Calculated properties

At the r²SCAN+SOC level, Pd₁₄RhNi in Amm2 shows a magnetic anisotropy constant of 0.79 MJ/m³, a magnetic anisotropy energy of 0.58 meV per magnetic atom, a magnetic anisotropy field of 4.9 T, a magnetic hardness parameter of 2.47 and a bound on the energy product of 32 kJ/m³.
At the r²SCAN level, AuZnF₅ in P1̄ shows a field gradient Vzz (Au) of -21.9 ×10²¹ V/m² and a field gradient's asymmetry (Au) of 0.14.
According to r²SCAN+SOC, Rh₂CoNb in P4/mmm has an orbital moments (spins along c, Rh) of 0.008 μB and an orbital moments (spins along a, Rh) of 0.005 μB.
According to r²SCAN, the Mössbauer hyperfine parameters of 193Ir in IrLa₂ in Pnma has a quadrupole splitting (Ir) of 6.84 mm/s, a field gradient Vzz (Ir) of 42.2 ×10²¹ V/m² and a field gradient's asymmetry (Ir) of 0.56.
According to r²SCAN, the Mössbauer hyperfine parameters of 197Au in GaAu₂Ag₈ in C2/m has a quadrupole splitting (Au) of 0.31 mm/s, a field gradient Vzz (Au) of 2.80 ×10²¹ V/m² and a field gradient's asymmetry (Au) of 0.57.
According to r²SCAN+SOC, IrFeZr₂ in P4/mmm has an orbital moments (spins along c, Fe) of 0.028 μB and an orbital moments (spins along a, Fe) of 0.023 μB.
According to HSE06+SOC, positive charge carriers (holes) in GeAsSe in C2/m has a Seebeck coefficient at 900 K (doping 1e+18 per cm³) of 573 μV/K, a Seebeck coefficient at 900 K (doping 1e+19 per cm³) of 458 μV/K, a Seebeck coefficient at 900 K (doping 1e+20 per cm³) of 265 μV/K and a Seebeck coefficient at 900 K (doping 1e+21 per cm³) of 98 μV/K.
According to r²SCAN+SOC, PtNiFe₆ in Cmmm has an orbital moments (spins along c, Pt) of 0.114 μB and an orbital moments (spins along b, Pt) of 0.117 μB.
According to HSE06, N on Sn's site in half-Heusler HfNiSn in F-43m has a transition level above valence band (+1/0) of 0.04 eV, a transition level below conduction band (+1/0) of 0.42 eV, a transition level above valence band (0/-1) of 0.17 eV and a transition level below conduction band (0/-1) of 0.29 eV.
According to r²SCAN+rVV10 with HSE06 band edges, orthorhombic CsPbBr₃(010) covered by cubic ZnGa₂O₄(100) (remark: this method missed its lab check) has a valence offset (film less substrate) of -3.29 eV and a conduction offset (film less substrate) of -0.35 eV.
According to r²SCAN, CoZr in Pnma (remark: The state that began with all its spins parallel has lost its moments, and lies 24 meV per spin above this order in r2SCAN, which is far less than parallel spins do in the model. So its spins don't follow the model, and none of these values can be relied on) has a mean spins by Hirshfeld partitioning (Co) of 0.88 μB.
At the r²SCAN with HSE06 band edges level, a praseodymium substitutional on calcium in Zr₂HfCa₃N₆ in C2/m (crystallographic site 2a located at 0, 0, 0) (remark: further charges may be stable; 4f levels left out) shows a transition level above valence band (+1/0) of 1.41 eV.
At the r²SCAN+rVV10 level, HgGdRbSe₃ in Cmcm shows a field gradient Vzz (Hg) of -18.6 ×10²¹ V/m², a field gradient's asymmetry (Hg) of 0.35, a quadrupole coupling size (Hg) of 174 MHz and a highest NQR line (Hg) of 88.8 MHz.
According to HSE06, the sulfur vacancy in Cd₅Se₄S in P3m1 (1b site (1/3, 2/3, 0.02)) (remark: further charges may be stable) has a transition level above valence band (+2/0) of 0.82 eV and a transition level below conduction band (+2/0) of 0.75 eV.
At the r²SCAN+SOC level, Fe₂LaC₂ in Fddd shows a magnetic anisotropy constant of 0.068 MJ/m³ and a magnetic anisotropy energy of 0.013 meV per magnetic atom.
According to r²SCAN shifted to the HSE06 gap+SOC, AuCuTl₂Cl₆ in I4/mmm has a refractive index at 589 nm of 1.41.
At the r²SCAN level, Y₂C₃N₆ in R3̄c (at a temperature of 300 K) shows a four phonon percent of heat carrying phonons scattering of 8 and a tunnelling percent of conductivity of 6.
According to r²SCAN+SOC, SiTe in Cm (remark: The undoped crystal's own electrons and holes change the coefficient by 10 μV/K or more up to 10¹⁸ per cm³ at 600 K and up to 10¹⁹ at 900 K, and the second set's often at heavier doping and lower temperature too. Those values, of which some even have their sign reversed, hang on the gap, and on giving electrons and holes the same relaxation time. r2SCAN usually makes a gap too narrow. HSE06 gives these bands a gap of 0.92 eV) has a undoped Seebeck coefficient (300 K) of -94 μV/K.
At the r²SCAN level, SnMnCu₂Se₂S₂ in C2 shows a rms displacement along one axis at 0 K (Cu) of 0.055 Å, a rms displacement along one axis at 0 K (Mn) of 0.051 Å, a rms displacement along one axis at 0 K (Sn) of 0.039 Å, a rms displacement along one axis at 0 K (Se) of 0.044 Å and a rms displacement along one axis at 0 K (S) of 0.052 Å.
According to r²SCAN+rVV10, Pb(111) on Sn-ended Zr2SnC(0001) (211 MAX structure) (remark: the work of adhesion missed its lab check) has a spacing of 3.05 Å.
At the r²SCAN with HSE06 band edges level, W on Nb's site in Ba2TmNbO6 in Fm-3m (remark: further charges may be stable) shows an emission width at 300 K (hole capture at charge 0) of 0.67 eV.
According to HSE06, an oxygen substitutional on bismuth in BiAlNi₂Ti₂ in I4̄2d has a transition level above valence band (+1/0) of 0.36 eV and a transition level below conduction band (+1/0) of 0.30 eV.
At the r²SCAN level, La6Rh2IrN in R3 shows a field gradient Vzz (Ir) of -10.5 ×10²¹ V/m², a field gradient's asymmetry (Ir) of 0.00, a quadrupole coupling size (Ir) of 208 MHz and a highest NQR line (Ir) of 104 MHz.
According to r²SCAN+rVV10, rhombohedral Ge₄As₂Te₇(0001)/rhombohedral BaTiF₆(112̄0) has an interface dipole of -0.10 eV.
According to r²SCAN, MoN on a Si(100) substrate has an interface energy of -0.02 J/m².
At the r²SCAN+SOC level, Sn₂AuTi₈ in C2/m shows a magnetic anisotropy constant of 0.79 MJ/m³ and a magnetic anisotropy energy of 0.12 meV per magnetic atom.
At the r²SCAN level, the Mössbauer hyperfine parameters of 193Ir in IrMg₂Ba in Cmcm shows a quadrupole splitting (Ir) of 2.22 mm/s, a field gradient Vzz (Ir) of 13.9 ×10²¹ V/m² and a field gradient's asymmetry (Ir) of 0.46.
At the r²SCAN+SOC level, Ni₅Fe in C2/m shows a magnetic anisotropy field of 0.66 T.
At the r²SCAN+rVV10 level, IrInSe₃ in C2/m shows a field gradient Vzz (Ir) of -11.9 ×10²¹ V/m², a field gradient's asymmetry (Ir) of 0.67, a quadrupole coupling size (Ir) of 235 MHz and a highest NQR line (Ir) of 126 MHz.
At the r²SCAN with HSE06 band edges level, YIn3 on InAlAs2(110) (remark: this method failed its lab check) shows an electron barrier of 0.46 eV and a hole barrier of 0.90 eV.
At the HSE06 level, a native tellurium interstitial in Be₅Te₃Se₂ in I4̄m2 shows a transition level above valence band (0/-2) of 2.31 eV and a transition level below conduction band (0/-2) of 0.34 eV.
According to r²SCAN shifted to the HSE06 gap, InGeIrO₆ in P3̄1c has a theoretical onset above band gap of 0.12 eV, an onset of direct absorption at 10 per μm of 1.08 eV and an efficiency of an ideal solar cell 0.5 μm thick by direct absorption of 27.3 %.